Calculated properties

With r2SCAN, we obtain for the In_Al defect in Cr3Si-type Mo3Al (dopant: In, 25%) an a of 4.984 Å, a mean dopant–neighbour distance over the 12 closest atoms of 2.827 Å and a volumetric strain based on volume per atom of 2.274 %.

Calculations on W substituting for Pd in PdAl2 [Fm-3m] (1 in 16) with HSE06 (remark: doubtful: it includes the strain energy of another functional's geometry) yield a substitution energy of 4.50 eV.

Calculations on the Fe_Mn defect in CsCl-type MnPd (substituted fraction x = 1/16) with MS-B86bl (remark: doubtful) yield a total spin moment per cell of 0.862 Bohr magnetons.

Calculations on N substituting for As in In5GaAs2Sb4 [P1] (1 in 6) with PBE0 (remark: doubtful) yield a calculated largest eigenvalue gap in the neighborhood of the Fermi level of 0.398 eV and a calculated energy separation between the highest filled and lowest empty states of 0.398 eV.